Si(111) with one H bonded to every outermost Si atom, etch step (*Si)GeCl3 + Cl(g) → *Si• + GeCl4(g) (Cl• breaking the last Ge-Si back bond, from the Ge side), periodic surface cell, 1.15 nm² in area
functional: HSE06-D3(BJ)//r²SCAN+rVV10 with a ωB97M-V cluster correction
remark: not checked against measurements; without the halogen atom's spin-orbit coupling
adsorption energy before reaction (negative if bound): -0.16 eV
reaction energy (from the separated reactants to the separated products): -0.68 eV

F-terminated Si₀.₅Ge₀.₅(100)-(2×1) surface with one F per dimer atom, etch step F2(g) → F (on a further Si and a further Ge) + F (on its neighbour Ge), with the surface's Si-Ge parted (the first reaction of F2 near the Ge-Ge back bond of (*Ge)2(*SiF)GeF), periodic surface cell, 1.22 nm² in area
functional: HSE06-D3(BJ)//r²SCAN+rVV10
remark: not checked against measurements; one random arrangement of the alloy
adsorption energy before reaction (negative if bound): -0.04 eV
reaction energy (from the separated reactants to the product): -4.69 eV

SiO₂(101) surface (α-cristobalite) bearing 4.9 OH/nm² as single silanols, reaction O-H* + ZrCl4 → O-ZrCl3* + HCl (first ligand exchange), slab model with a 1.63 nm² lateral cell
functional: r²SCAN+rVV10
remark: not checked against measurements
adsorption energy before reaction (negative if bound): -1.18 eV
reaction energy (from the separated reactants to the separated products): -0.44 eV
reaction energy (from the separated reactants to the separated products, at the best site found): -0.62 eV
reaction energy (from the separated reactants to the adsorbed products, before desorption): -0.61 eV
desorption energy of the gaseous product: 0.18 eV

Ge(100)-(2×1), with one H on each dimer atom, reaction Ge-H* + BCl3 → Ge-BCl2* + HCl (ligand exchange on a hydrogen-ended surface), 1.28 nm² cell
functional: ωB97M-V//r²SCAN+rVV10
remark: not checked against measurements
adsorption energy before reaction (negative if bound): -0.24 eV
reaction energy (from the separated reactants to the separated products): 0.48 eV
reaction energy (from the separated reactants to the adsorbed products, before desorption): 0.26 eV
desorption energy of the gaseous product: 0.21 eV